{"compound": "monoclinic C8H18N2Te4", "space_group": "C2/m", "method": "optB88-vdW", "me* [m0]": 1.24}
{"compound": "tetragonal AuInGa4Se8", "space_group": "P-42m", "method": "r2SCAN", "me* [m0]": 0.14}
{"compound": "Li3ClI2", "space_group": "Imm2", "method": "PBEsol+D3(BJ)", "me* [m0]": 0.38}
{"compound": "C22H18B2", "space_group": "P21/c", "system": "at 2 GPa", "method": "r2SCAN+D3(BJ)", "me* [m0]": 1.58}
{"compound": "rhombohedral H4MnSb3NS6", "space_group": "R3", "method": "r2SCAN", "me* [m0]": 0.63}
{"compound": "tetragonal K2CAs2", "space_group": "I4/mmm", "method": "v2-sregTM", "remark": "doubtful", "me* [m0]": 1.00}
{"compound": "tetragonal Cs4RbAuO2Te", "space_group": "P4/mmm", "system": "lattice fixed to that of Cs4RbAuO2Se", "method": "r2SCAN", "me* [m0]": 0.91}
{"compound": "lead(II) iodide", "system": "sheet, ε_biax = -0.5% in plane", "method": "PBEsol", "me* [m0]": 0.25}
{"compound": "orthorhombic Nb2MoO8", "space_group": "Cmm2", "system": "external pressure of 5 GPa", "method": "HSE06", "me* [m0]": 1.36}
{"compound": "tetragonal Sr3HfTiO7", "space_group": "I4mm", "method": "revTPSS", "me* [m0]": 0.66}
{"compound": "trigonal InTlF6", "space_group": "P3", "method": "PBEsol", "me* [m0]": 0.57}
{"compound": "MnN2O2", "space_group": "P-3m1", "method": "rev-vdW-DF2", "remark": "doubtful", "me* [m0]": 1.34}